## Ti<sub>2</sub>Pd<sub>2</sub>Sn (#166), (0001) surface, 4.7 Å film
PBEsol results
specific surface energy: 1.8 J/m²

## Y3ScAl4 (P4/mmm), (110) surface, 9.9 Å film
r²SCAN results
mean NN distance: 3.032 Å
film thickness measured between the outermost atomic centers: 8.121 Å
shortest interatomic contact: 2.936 Å